Compound & Space group & System & Functional & Result \\
\hline
InHoSe$_2$ & R-3m & - & r2SCAN+SOC & near-Fermi-level density of states (DOS, window half-width ≈ 0.2 eV) 0.579 states/eV per atom; maximum site-projected spin moment 3.700 Bohr magnetons; maximum absolute site-resolved orbital moment m$_{orb}$ 1.012 Bohr magnetons \\
molybdenum mononitride (MoN) & P6$_3$/mmc & -1% biaxial strain in the (11-20) plane & r2SCAN meta-GGA & near-Fermi-level density of states (DOS, window half-width ≈ 0.2 eV) 0.354 states/eV per atom; E$_{strain}$ 4.895 meV per atom; average in-plane stress (σ$_{xx}$ + σ$_{yy}$)/2 (tensile > 0) -7.972 GPa \\